Calculated properties

When Dy3NiGaS7 [P63] is calculated with r2SCAN and HSE06, the optical dielectric constant is 6.59, the phonon contribution to the static permittivity is 8.28, the refractive index (RI) is 2.57, the optical birefringence is 0.057, the sub-bandgap reflectance is 0.193 and the electronic part of the polarisability (α_el) is 37.7 Å³ per formula unit.